MgZn₂O₃ (Cm)
functional: DFT-PBEsol
remark: doubtful: it includes the strain energy of another functional's geometry
energy measured from that of the Cmc21 ordering with an unlike-pair fraction of 33%: -1.316 meV per atom